Simulation summary

| Crystal | Symmetry | System | Method | Remark | net spin within the atom's Voronoi cell [electrons] |
|---|---|---|---|---|---|
| monoclinic HfO$_{2}$ | P2$_{1}$/c | defect pair of an Al-for-Hf substitution and a S-for-O substitution, charge 0, spin 1/2, on the O site with 3 Hf at a mean 2.08 Å, about C1 symmetry, nucleus: Hf with 6 O at 2.04 to 2.24 Å and 1 S at 2.71 Å, 2.71 Å from the atom with the most spin | PBEsol on HSE06 geometries | this charge is never the stable one | 0.059 |
| 4H-SiC | - | Mo-for-Si substitution, 4H polytype, charge +1, spin 1/2, on the quasi-cubic site of Si, about Cs symmetry, nucleus: Mo with 4 C at 1.97 to 2.01 Å, part of the defect and with the most spin | r2SCAN on HSE06 geometries | - | 0.765 |